Na2HPO4 (space group P21/c), holes
functional: HSE06 + SOC
remark: The holes are so heavy that they may hop rather than move in bands, which the calculation assumes
300 K Seebeck coefficient when doped to 1e+18 carriers per cubic centimeter: 799 uV/K
300 K Seebeck coefficient when doped to 1e+19 carriers per cubic centimeter: 601 uV/K
300 K Seebeck coefficient when doped to 1e+20 carriers per cubic centimeter: 403 uV/K
300 K Seebeck coefficient when doped to 1e+21 carriers per cubic centimeter: 206 uV/K

tetragonal TlAgI2 (space group I4/mcm, No. 140), hole transport
functional: r2SCAN + SOC
300 K Seebeck coefficient when doped to 1e+18 carriers per cubic centimeter: 526 uV/K
300 K Seebeck coefficient when doped to 1e+19 carriers per cubic centimeter: 336 uV/K
300 K Seebeck coefficient when doped to 1e+20 carriers per cubic centimeter: 192 uV/K
300 K Seebeck coefficient when doped to 1e+21 carriers per cubic centimeter: 101 uV/K

Bi6HfO8(PO4)2 (space group C2), electrons
functional: r2SCAN + SOC
300 K Seebeck coefficient when doped to 1e+18 carriers per cubic centimeter: -522 uV/K
300 K Seebeck coefficient when doped to 1e+19 carriers per cubic centimeter: -325 uV/K
300 K Seebeck coefficient when doped to 1e+20 carriers per cubic centimeter: -140 uV/K
300 K Seebeck coefficient when doped to 1e+21 carriers per cubic centimeter: -18 uV/K

rhombohedral Cs2Cd(SeO3)2 (space group R-3m, No. 166), hole transport
functional: r2SCAN + SOC
remark: The holes are so heavy that they may hop rather than move in bands, which the calculation assumes
300 K Seebeck coefficient when doped to 1e+18 carriers per cubic centimeter: 840 uV/K
300 K Seebeck coefficient when doped to 1e+19 carriers per cubic centimeter: 641 uV/K
300 K Seebeck coefficient when doped to 1e+20 carriers per cubic centimeter: 443 uV/K
300 K Seebeck coefficient when doped to 1e+21 carriers per cubic centimeter: 243 uV/K

alphaII-VO(PO4), hole transport
functional: HSE06 + SOC
remark: The holes are so heavy that they may hop rather than move in bands, which the calculation assumes
300 K Seebeck coefficient when doped to 1e+18 carriers per cubic centimeter: 844 uV/K
300 K Seebeck coefficient when doped to 1e+19 carriers per cubic centimeter: 645 uV/K
300 K Seebeck coefficient when doped to 1e+20 carriers per cubic centimeter: 447 uV/K
300 K Seebeck coefficient when doped to 1e+21 carriers per cubic centimeter: 250 uV/K

InAsSe3 (space group C2/m), holes
functional: HSE06 + SOC
300 K Seebeck coefficient when doped to 1e+18 carriers per cubic centimeter: 604 uV/K
300 K Seebeck coefficient when doped to 1e+19 carriers per cubic centimeter: 405 uV/K
300 K Seebeck coefficient when doped to 1e+20 carriers per cubic centimeter: 204 uV/K
300 K Seebeck coefficient when doped to 1e+21 carriers per cubic centimeter: 36 uV/K

cubic Cs2NaYCl6 (space group Fm-3m, No. 225), hole transport
functional: r2SCAN + SOC
300 K Seebeck coefficient when doped to 1e+18 carriers per cubic centimeter: 736 uV/K
300 K Seebeck coefficient when doped to 1e+19 carriers per cubic centimeter: 538 uV/K
300 K Seebeck coefficient when doped to 1e+20 carriers per cubic centimeter: 341 uV/K
300 K Seebeck coefficient when doped to 1e+21 carriers per cubic centimeter: 149 uV/K

rhombohedral ordered Mg0.5Cd0.5Te0.5Se0.5 (space group R3m, No. 160), electrons as charge carriers
functional: HSE06 + SOC
300 K Seebeck coefficient when doped to 1e+18 carriers per cubic centimeter: -263 uV/K
300 K Seebeck coefficient when doped to 1e+19 carriers per cubic centimeter: -100 uV/K
300 K Seebeck coefficient when doped to 1e+20 carriers per cubic centimeter: -27 uV/K

orthorhombic TiNiGe (space group Pnma, No. 62), hole transport
functional: r2SCAN + SOC
remark: The undoped crystal's own electrons and holes change the coefficient by 10 μV/K or more up to 10²¹ per cm³ at 300 K, up to 10²¹ at 600 K and up to 10²¹ at 900 K, and the second set's often at heavier doping and lower temperature too. Those values, of which some even have their sign reversed, hang on the overlap, and on giving electrons and holes the same relaxation time. HSE06 gives these bands no gap
300 K Seebeck coefficient when doped to 1e+18 carriers per cubic centimeter: -27 uV/K
300 K Seebeck coefficient when doped to 1e+19 carriers per cubic centimeter: -27 uV/K
300 K Seebeck coefficient when doped to 1e+20 carriers per cubic centimeter: -21 uV/K
300 K Seebeck coefficient when doped to 1e+21 carriers per cubic centimeter: 51 uV/K

Pb2VO2F5 (space group P-1), electrons
functional: r2SCAN + SOC
remark: The electrons are so heavy that they may hop rather than move in bands, which the calculation assumes
300 K Seebeck coefficient when doped to 1e+18 carriers per cubic centimeter: -704 uV/K
300 K Seebeck coefficient when doped to 1e+19 carriers per cubic centimeter: -506 uV/K
300 K Seebeck coefficient when doped to 1e+20 carriers per cubic centimeter: -308 uV/K
300 K Seebeck coefficient when doped to 1e+21 carriers per cubic centimeter: -116 uV/K

triclinic KSb2(PO4)(SO4)2 (space group P-1, No. 2), hole transport
functional: HSE06 + SOC
300 K Seebeck coefficient when doped to 1e+18 carriers per cubic centimeter: 713 uV/K
300 K Seebeck coefficient when doped to 1e+19 carriers per cubic centimeter: 514 uV/K
300 K Seebeck coefficient when doped to 1e+20 carriers per cubic centimeter: 316 uV/K
300 K Seebeck coefficient when doped to 1e+21 carriers per cubic centimeter: 117 uV/K

Cd3TeO6 (space group R-3), holes
functional: r2SCAN + SOC
remark: The undoped crystal's own electrons and holes change the coefficient by 10 μV/K or more up to 10¹⁸ per cm³ at 900 K, and the second set's often at heavier doping and lower temperature too. Those values hang on the gap, and on giving electrons and holes the same relaxation time. r2SCAN usually makes a gap too narrow. HSE06 gives these bands a gap of 2.44 eV
300 K Seebeck coefficient when doped to 1e+18 carriers per cubic centimeter: 765 uV/K
300 K Seebeck coefficient when doped to 1e+19 carriers per cubic centimeter: 567 uV/K
300 K Seebeck coefficient when doped to 1e+20 carriers per cubic centimeter: 368 uV/K
300 K Seebeck coefficient when doped to 1e+21 carriers per cubic centimeter: 171 uV/K

MgSiAsP (space group Cc), electrons
functional: r2SCAN + SOC
300 K Seebeck coefficient when doped to 1e+18 carriers per cubic centimeter: -360 uV/K
300 K Seebeck coefficient when doped to 1e+19 carriers per cubic centimeter: -174 uV/K
300 K Seebeck coefficient when doped to 1e+20 carriers per cubic centimeter: -52 uV/K

CsNa2Cl3·2H2O (space group C2/c), electrons
functional: r2SCAN + SOC
300 K Seebeck coefficient when doped to 1e+18 carriers per cubic centimeter: -385 uV/K
300 K Seebeck coefficient when doped to 1e+19 carriers per cubic centimeter: -196 uV/K
300 K Seebeck coefficient when doped to 1e+20 carriers per cubic centimeter: -60 uV/K

hexagonal AlVO4 (space group P63mc, No. 186), hole transport
functional: HSE06 + SOC
300 K Seebeck coefficient when doped to 1e+18 carriers per cubic centimeter: 766 uV/K
300 K Seebeck coefficient when doped to 1e+19 carriers per cubic centimeter: 568 uV/K
300 K Seebeck coefficient when doped to 1e+20 carriers per cubic centimeter: 370 uV/K
300 K Seebeck coefficient when doped to 1e+21 carriers per cubic centimeter: 172 uV/K

A-type Dy2O3, electrons as charge carriers
functional: r2SCAN + SOC
300 K Seebeck coefficient when doped to 1e+18 carriers per cubic centimeter: -521 uV/K
300 K Seebeck coefficient when doped to 1e+19 carriers per cubic centimeter: -325 uV/K
300 K Seebeck coefficient when doped to 1e+20 carriers per cubic centimeter: -145 uV/K
300 K Seebeck coefficient when doped to 1e+21 carriers per cubic centimeter: -46 uV/K

orthorhombic Ba3Se2S (space group Immm, No. 71), electrons as charge carriers
functional: r2SCAN + SOC
300 K Seebeck coefficient when doped to 1e+18 carriers per cubic centimeter: -500 uV/K
300 K Seebeck coefficient when doped to 1e+19 carriers per cubic centimeter: -304 uV/K
300 K Seebeck coefficient when doped to 1e+20 carriers per cubic centimeter: -128 uV/K
300 K Seebeck coefficient when doped to 1e+21 carriers per cubic centimeter: -32 uV/K

trigonal Sr2Zn2O2SeS (space group P3m1, No. 156), electrons as charge carriers
functional: HSE06 + SOC
300 K Seebeck coefficient when doped to 1e+18 carriers per cubic centimeter: -328 uV/K
300 K Seebeck coefficient when doped to 1e+19 carriers per cubic centimeter: -148 uV/K
300 K Seebeck coefficient when doped to 1e+20 carriers per cubic centimeter: -44 uV/K

rhombohedral BiSiSe3 (space group R-3, No. 148), electrons as charge carriers
functional: r2SCAN + SOC
remark: The undoped crystal's own electrons and holes change the coefficient by 10 μV/K or more up to 10¹⁸ per cm³ at 600 K and up to 10¹⁹ at 900 K, and the second set's often at heavier doping and lower temperature too. Those values hang on the gap, and on giving electrons and holes the same relaxation time. r2SCAN usually makes a gap too narrow. HSE06 gives these bands a gap of 0.72 eV
300 K Seebeck coefficient when doped to 1e+18 carriers per cubic centimeter: -317 uV/K
300 K Seebeck coefficient when doped to 1e+19 carriers per cubic centimeter: -146 uV/K
300 K Seebeck coefficient when doped to 1e+20 carriers per cubic centimeter: -60 uV/K
300 K Seebeck coefficient when doped to 1e+21 carriers per cubic centimeter: -45 uV/K

β-BiB3O6 (space group P21/c), holes
functional: HSE06 + SOC
300 K Seebeck coefficient when doped to 1e+18 carriers per cubic centimeter: 612 uV/K
300 K Seebeck coefficient when doped to 1e+19 carriers per cubic centimeter: 414 uV/K
300 K Seebeck coefficient when doped to 1e+20 carriers per cubic centimeter: 216 uV/K
300 K Seebeck coefficient when doped to 1e+21 carriers per cubic centimeter: 50 uV/K

rutile ZnF2 (space group P42/mnm, No. 136), electrons as charge carriers
functional: r2SCAN + SOC
300 K Seebeck coefficient when doped to 1e+18 carriers per cubic centimeter: -391 uV/K
300 K Seebeck coefficient when doped to 1e+19 carriers per cubic centimeter: -201 uV/K
300 K Seebeck coefficient when doped to 1e+20 carriers per cubic centimeter: -62 uV/K

monoclinic AgSeF5 (space group Cc, No. 9), electrons as charge carriers
functional: HSE06 + SOC
300 K Seebeck coefficient when doped to 1e+18 carriers per cubic centimeter: -593 uV/K
300 K Seebeck coefficient when doped to 1e+19 carriers per cubic centimeter: -395 uV/K
300 K Seebeck coefficient when doped to 1e+20 carriers per cubic centimeter: -205 uV/K
300 K Seebeck coefficient when doped to 1e+21 carriers per cubic centimeter: -64 uV/K

orthorhombic CsPdCl3 (space group Ibam, No. 72), hole transport
functional: HSE06 + SOC
remark: The holes are so heavy that they may hop rather than move in bands, which the calculation assumes
300 K Seebeck coefficient when doped to 1e+18 carriers per cubic centimeter: 692 uV/K
300 K Seebeck coefficient when doped to 1e+19 carriers per cubic centimeter: 494 uV/K
300 K Seebeck coefficient when doped to 1e+20 carriers per cubic centimeter: 298 uV/K
300 K Seebeck coefficient when doped to 1e+21 carriers per cubic centimeter: 113 uV/K

BaVO3Cl (space group Pnma), electrons
functional: r2SCAN + SOC
300 K Seebeck coefficient when doped to 1e+18 carriers per cubic centimeter: -650 uV/K
300 K Seebeck coefficient when doped to 1e+19 carriers per cubic centimeter: -452 uV/K
300 K Seebeck coefficient when doped to 1e+20 carriers per cubic centimeter: -259 uV/K
300 K Seebeck coefficient when doped to 1e+21 carriers per cubic centimeter: -91 uV/K

Ca6Te5Se (space group C2/m), holes
functional: r2SCAN + SOC
300 K Seebeck coefficient when doped to 1e+18 carriers per cubic centimeter: 455 uV/K
300 K Seebeck coefficient when doped to 1e+19 carriers per cubic centimeter: 261 uV/K
300 K Seebeck coefficient when doped to 1e+20 carriers per cubic centimeter: 98 uV/K
300 K Seebeck coefficient when doped to 1e+21 carriers per cubic centimeter: 26 uV/K

orthorhombic CsAlBr4 (space group Pnma, No. 62), electrons as charge carriers
functional: r2SCAN + SOC
300 K Seebeck coefficient when doped to 1e+18 carriers per cubic centimeter: -374 uV/K
300 K Seebeck coefficient when doped to 1e+19 carriers per cubic centimeter: -187 uV/K
300 K Seebeck coefficient when doped to 1e+20 carriers per cubic centimeter: -56 uV/K

NdScO3 (space group Pnma), holes
functional: HSE
300 K Seebeck coefficient when doped to 1e+18 carriers per cubic centimeter: 676 uV/K
300 K Seebeck coefficient when doped to 1e+19 carriers per cubic centimeter: 478 uV/K
300 K Seebeck coefficient when doped to 1e+20 carriers per cubic centimeter: 291 uV/K
300 K Seebeck coefficient when doped to 1e+21 carriers per cubic centimeter: 136 uV/K

cubic Tl2TeCl6 (space group Fm-3m, No. 225), electrons as charge carriers
functional: r2SCAN + SOC
300 K Seebeck coefficient when doped to 1e+18 carriers per cubic centimeter: -560 uV/K
300 K Seebeck coefficient when doped to 1e+19 carriers per cubic centimeter: -364 uV/K
300 K Seebeck coefficient when doped to 1e+20 carriers per cubic centimeter: -179 uV/K
300 K Seebeck coefficient when doped to 1e+21 carriers per cubic centimeter: -57 uV/K

monoclinic FeRuP4 (space group P2/m, No. 10), hole transport
functional: HSE06 + SOC
300 K Seebeck coefficient when doped to 1e+18 carriers per cubic centimeter: 477 uV/K
300 K Seebeck coefficient when doped to 1e+19 carriers per cubic centimeter: 287 uV/K
300 K Seebeck coefficient when doped to 1e+20 carriers per cubic centimeter: 134 uV/K
300 K Seebeck coefficient when doped to 1e+21 carriers per cubic centimeter: 55 uV/K

cubic Cs2NiF6 (space group Fm-3m, No. 225), hole transport
functional: r2SCAN+U + SOC
remark: The holes are so heavy that they may hop rather than move in bands, which the calculation assumes
300 K Seebeck coefficient when doped to 1e+18 carriers per cubic centimeter: 765 uV/K
300 K Seebeck coefficient when doped to 1e+19 carriers per cubic centimeter: 567 uV/K
300 K Seebeck coefficient when doped to 1e+20 carriers per cubic centimeter: 371 uV/K
300 K Seebeck coefficient when doped to 1e+21 carriers per cubic centimeter: 187 uV/K

scheelite-type RbReO4, hole transport
functional: HSE06 + SOC
remark: The holes are so heavy that they may hop rather than move in bands, which the calculation assumes
300 K Seebeck coefficient when doped to 1e+18 carriers per cubic centimeter: 799 uV/K
300 K Seebeck coefficient when doped to 1e+19 carriers per cubic centimeter: 600 uV/K
300 K Seebeck coefficient when doped to 1e+20 carriers per cubic centimeter: 403 uV/K
300 K Seebeck coefficient when doped to 1e+21 carriers per cubic centimeter: 215 uV/K

YNbN2 (space group P63/mmc), holes
functional: HSE06 + SOC
300 K Seebeck coefficient when doped to 1e+18 carriers per cubic centimeter: 308 uV/K
300 K Seebeck coefficient when doped to 1e+19 carriers per cubic centimeter: 134 uV/K
300 K Seebeck coefficient when doped to 1e+20 carriers per cubic centimeter: 39 uV/K